DFT results

formula & space group & functional & softest optical mode frequency at q = 0 (negative if unstable) [cm⁻¹] \\
\hline
CsAg2In2As3 & P-4m2 & GGA-PBEsol & -82.11 \\